First-principles data

Crystal	Symmetry	Method	Site moments (Co) [μB]
C12H12CoN10O2	Aea2	r²SCAN+rVV10	2.57